At the PBEsol level, the point defect Si$_{\mathrm{Fe}}$[0] (site 1 of 4) in Fe$_{15}$Si (Pm$\bar{3}$m) (in the iron-rich limit, using a cell of 32 atoms) shows a formation energy E$_f$ of 0.07 eV.
According to r2SCAN, MoW$_2$TaP$_4$ (11$\bar{2}$0) (P$\bar{6}$m2) (film 8.1 angstroms in thickness) has a nearest-neighbor distance averaged over all atoms of 2.422 Å, a slab thickness between the outermost nuclei of 6.775 Å and a shortest nearest-neighbor distance of 2.366 Å.